First-principles data

triclinic Co₃NiLa₄O₁₂ (space group No. 2) | r2SCAN+U | electron effective mass 1.70 m_e